Simulation summary

| compound | symmetry | theory | reflectance at a wavelength of 450 nm [%] | reflectance at a wavelength of 550 nm [%] | reflectance at a wavelength of 633 nm [%] | reflectance at a wavelength of 650 nm [%] |
|---|---|---|---|---|---|---|
| CoCuGe | #129 | DFT-r2SCAN | 52 | 54 | 59 | 60 |
| LaThNi2 | #11 | DFT-r2SCAN | 55 | 57 | 57 | 58 |
| TiRhGa | P-62m | DFT-r2SCAN | 51 | 59 | 55 | 55 |
| Sr2CaLaO4 | P2/m | DFT-r2SCAN | 4 | 2 | 14 | 24 |
| Y8PtP3Se4 | #166 | DFT-r2SCAN | 29 | 23 | 18 | 18 |
| InGa4Bi | #216 | DFT-r2SCAN | 90 | 91 | 91 | 91 |
| NbAg4Zn5 | #123 | DFT-r2SCAN | 59 | 63 | 60 | 62 |
| Rh3Zn7 | #12 | DFT-r2SCAN | 41 | 48 | 54 | 55 |
| HfTiPd2 | #123 | DFT-r2SCAN | 36 | 54 | 63 | 64 |
| CaPaNi2P2 | #164 | DFT-r2SCAN | 41 | 51 | 49 | 49 |
| Sr3Ga4 | #71 | DFT-r2SCAN | 43 | 46 | 50 | 51 |
| Ba2Pd6AuB | #166 | DFT-r2SCAN | 52 | 53 | 54 | 54 |